Computed values

compound & case & theory & newly formed Zn–O bond distance in the final state [angstrom] \\
\hline
α-cristobalite SiO$_{2}$(101) with 2.4 –OSiMe3 and 2.4 OH per square nanometre & reaction O-H* + ZnEt2 → O-ZnEt* + C2H6 (first ligand exchange), A$_{cell}$ = 1.63 nm² & r²SCAN+rVV10 & 1.80 \\